CHOH on Ir(111) with 3.9 preadsorbed CO per nm², periodic surface cell of 1.03 square nanometres; RPBE//rev-vdW-DF2 (remark: the same calculation in rev-vdW-DF2 missed its lab check on clean surfaces); formation energy E_f with respect to gaseous CH4, H2O and H2: 1.93 eV; change in E_ads with respect to the pristine surface (positive = less strongly bound): 0.37 eV
HfH(cyclo[CCHCHCHCH])(NH)Cl adsorbed on Hf/N-terminated HfN(100); rev-vdW-DF2 (remark: this method missed its lab check); E_form (ref. Hf(s), CH4(g), HCl(g), NH3(g), H2(g)): -0.43 eV
N vacancy near the SiO2/Al0.25Ga0.75N interface, polar faces of Al0.25Ga0.75N, 5.9 Å into the Al0.25Ga0.75N from interface 2, the N face, (000-1), of Al0.25Ga0.75N against SiO2, at a site bonded to 2 Al + 2 Ga, Fermi level at the VBM of Al0.25Ga0.75N, against N2 molecules; HISS (remark: one site in one model; not converged with the cell's size; an unsure charge correction; not checked against measurements); formation energy for a defect charge of +3: -1.39 eV; formation energy for a defect charge of +2: 0.11 eV
Al(iPr-amd)(CH3) fragment adsorbed on Al-terminated NiAl(100), iPr-amd: N,N'-diisopropylacetamidinate; optB88-vdW//rev-vdW-DF2 (remark: the same calculation in rev-vdW-DF2 missed its lab check); ΔE_f [Al(s), CH4(g), NH3(g), H2(g) reference]: 3.43 eV
substitutional F on the O site in amorphous In-Ga-O (In:Ga = 3:1), mean over 4 sites with 3 In around the defect's anion, Fermi level at the conduction band minimum, against ½F2 and ½O2; hybrid DFT (HSE06) (remark: a learned potential made the glass; not checked against measurements; some sites trap no further electrons); energy of formation for charge state +1: -1.39 eV
interstitial O near the orthorhombic Hf0.5Zr0.5O2(100)/amorphous SiO2 interface, 1.2 Å into the amorphous SiO2 from interface 1, bonded to 1 O + 1 Si at charge +2, bonded to 1 Hf + 1 Si at charge -2, Fermi level at the VBM of orthorhombic Hf0.5Zr0.5O2, against O2 molecules; DFT (r2SCAN) (remark: one site in one model; includes a wider rearrangement of the stack; the defect moves or rebonds away from this site; its depth differs with its charge; not checked against measurements); formation energy for a defect charge of +1: -0.09 eV
Si vacancy near the interface in a HfO2/SiO2/Si(001) stack, 3.0 Å deep on the Si side of interface 1, upper Si(001)/SiO2, 4-fold Si-bonded site, Fermi level at the valence-band maximum of Si, relative to Si; DFT (r2SCAN) (remark: one site in one model; not converged with the cell's size; not checked against measurements); formation energy for a defect charge of -2: 5.12 eV
hydrogen interstitial (H_i) in the vicinity of the interface between HfO2/SiO2 and Si0.75Ge0.25(001) coherently strained to silicon, 0.3 Å into the amorphous SiO2 from interface 4, the lower (001) face of Si0.75Ge0.25 against SiO2, bonded to 1 O at charge +1, bonded to 1 Si at charge -1, Fermi level at the VBM of Si0.75Ge0.25, against H2 molecules; HISS (remark: one site in one model; its depth differs with its charge; not checked against measurements); formation energy for a defect charge of +1: 0.03 eV
Mo(CH3C(CH2)(CH3)N)((CH3)3CN)(N(CH3)2)2 adsorbed on Si-terminated Mo5Si3(110); optB88-vdW//rev-vdW-DF2 (remark: the same calculation in rev-vdW-DF2 missed its lab check); ΔE_f [Mo(s), CH4(g), NH3(g), H2(g) reference]: 8.03 eV
interstitial hydrogen near the interface of SiO2 with Si0.75Ge0.25(110) pseudomorphically strained to Si, 1.3 Å into the amorphous SiO2 from interface 1, bonded to 1 O at charge +1, bonded to 1 Si at charge -1, Fermi level at the VBM of Si0.75Ge0.25, against H2 molecules; DFT (r2SCAN) (remark: one site in one model; its rebonding leaves an atom further out short of a bond; not checked against measurements); formation energy for a defect charge of 0: 1.19 eV; formation energy for a defect charge of -1: 1.23 eV
near-interface N vacancy in HfO2/GaN(0001), 4.1 Å into the GaN from interface 1, the Ga face, (0001), of GaN against HfO2, at a site bonded to 4 Ga, Fermi level at the VBM of GaN, against N2 molecules; HISS (remark: one site in one model; not checked against measurements); formation energy for a defect charge of +3: -0.91 eV; formation energy for a defect charge of +2: 0.13 eV; formation energy for a defect charge of +1: 1.05 eV; formation energy for a defect charge of 0: 4.62 eV; formation energy for a defect charge of -1: 8.16 eV
CCCHC(C)O/Rh(100) adsorption system; r2SCAN+rVV10//rev-vdW-DF2 (remark: the same calculation in rev-vdW-DF2 missed its lab check); formation energy E_f with respect to gaseous CH4, H2O and H2: 6.86 eV
single H substituting for one O in amorphous Ga–Sn oxide of composition Ga:Sn = 1:1, mean over sites, Fermi level at the conduction band minimum, against ½O2 and ½H2; HSE06 (relaxed in HSE06) (remark: a learned potential made the glass; not checked against measurements); energy of formation for charge state +1: 3.32 eV
atomic H coadsorbed with a pre-existing I adlayer (3.7 atoms nm⁻²) on Al-terminated RuAl(100), periodic surface cell of 1.07 square nanometres; RPBE//rev-vdW-DF2 (remark: the same calculation in rev-vdW-DF2 missed its lab check on clean surfaces); E_f [reference species: H2(g)]: -0.04 eV; change in E_ads with respect to the pristine surface (positive = less strongly bound): 0.12 eV
Cl_i defect in amorphous Ga-Zn oxide, cation ratio Ga:Zn = 1:5, at a site where it relaxes in charge state -1 to a chloride ion with Cl–Zn bond lengths of 2.38, 2.41 and 2.67 Å, Fermi level at the CBM, relative to ½Cl2; hybrid DFT (HSE06) (remark: a learned potential made the glass; not checked against measurements; one site in one model; includes a lasting rearrangement of the glass); energy of formation for charge state -1: -1.87 eV
interstitial hydrogen close to the interface of a-HfO2 on 1L WSe2, 0.4 Å into the monolayer WSe2 from interface 2, bonded to 1 O at charge +1, bonded to 2 Hf at charge -1, Fermi level at the VBM of monolayer WSe2, against H2 molecules; r2SCAN+rVV10 (remark: one site in one model; not checked against measurements); formation energy for a defect charge of +1: -1.20 eV; formation energy for a defect charge of 0: 1.92 eV